Calculated properties

RbBiP<sub>2</sub>S<sub>6</sub> (space group #4) by r2SCAN+rVV10 -> energy of formation -0.64 eV/atom
ZnSiF6 (space group R-3) by GGA-PBE -> energy of formation -2.81 eV/atom
NiZrWO6 (space group P312) by r2SCAN+U -> energy of formation -2.40 eV/atom
Tl<sub>5</sub>Se<sub>2</sub>Br (space group #140) by r²SCAN -> energy of formation -0.59 eV/atom; vs measured: formation enthalpy -384.3 kJ/mol (298 K, EMF)
KNaCu<sub>2</sub>O<sub>4</sub> (space group #10) by r2SCAN+rVV10 -> energy of formation -1.15 eV/atom
CuMg<sub>2</sub>GaS<sub>4</sub> (space group #7) by r2SCAN+rVV10 -> energy of formation -1.16 eV/atom
BaPt<sub>4</sub>Ge<sub>4</sub> (space group #137), spin polarization neglected by r²SCAN -> energy of formation -0.61 eV/atom
V<sub>2</sub>O<sub>3</sub> (space group #12) by r²SCAN -> energy of formation -2.48 eV/atom; vs measured: V2O3 (R-3c): formation enthalpy -290 kcal/mol (298 K)